interstitial C near the interface of SiO2 on the polar faces of 4H-SiC (model 3), 3.6 Å into the 4H-SiC from interface 2, the C face, (000-1), of 4H-SiC against SiO2, bonded to 1 C + 3 Si at charge +2, bonded to 1 C + 3 Si at charge -2 / DFT-HSE06 (remark: one site in one model; includes a wider rearrangement of the stack; its depth differs with its charge; this method missed its lab check) / (0/-1) charge transition level above the VBM of 4H-SiC 1.64 eV / E_C − ε(0/-1) of 4H-SiC 1.49 eV / (0/-1) charge transition level above the VBM of amorphous SiO₂ 4.33 eV / (0/-1) charge transition level below the CBM of amorphous SiO₂ 3.14 eV